DFT results

* orthorhombic AgNb3 [No. 65], cell parameters taken from Mo3Ag: PBEsol DOS near E_F (about ±0.2 eV) 0.662 states/eV per atom, ⟨v_F⟩ 4.889 10⁵ m/s, direction-averaged Drude plasma frequency 6.327 eV, product of resistivity and electron mean free path, averaged over directions 8.432 10⁻¹⁶ Ω m²
* cubic Au2S [No. 224], at a pressure of 2 GPa: r2SCAN hole effective mass m_h* harmonically averaged over directions 0.453 m_e